compound  case  theory  remark  enthalpy of mixing from the two-dimensional end members Sn3S5Se and Ge3S5Se of the same structure type [meV atom⁻¹]
Sn2GeS5Se  2D sheet  revPBE  doubtful: it includes the strain energy of another functional's geometry  10.27